1. Gd2O3 (Fddd): PBE formation energy -3.3 eV/atom [measured: Gd2O3 (Ia-3): formation enthalpy = -1819.6 kJ/mol (298.15 K)]
2. NaScTi2O6 (R3): r²SCAN formation energy -3.3 eV/atom
3. vanadium rhenium cobalt silicide VReCo2Si2 (Imm2, orthorhombic): r²SCAN formation energy -0.4 eV/atom
4. ZrTi2AlSi (I4/mmm): r²SCAN formation energy -0.7 eV/atom
5. europium nickel arsenide EuNi2As2 (I4/mmm, tetragonal): PBE formation energy -0.7 eV/atom
6. manganese iron chromium fluoride Mn4FeCr3F20 (P-1, triclinic): HSE06 formation energy -2.9 eV/atom
7. Fe3Ni intermetallic (P4/mmm, tetragonal): r²SCAN formation energy 0.0 eV/atom
8. WReAlSi3 (P4mm): r²SCAN formation energy -0.4 eV/atom
9. orthorhombic YMnO3 (Pnma): PBE formation energy -2.6 eV/atom
10. potassium gold oxide K3AuO (Pm-3m, cubic): r2SCAN+rVV10 formation energy -0.8 eV/atom
11. LiNiCuGe (F-43m): r²SCAN formation energy -0.2 eV/atom
12. stephanite (Ag5SbS4): PBE formation energy -0.1 eV/atom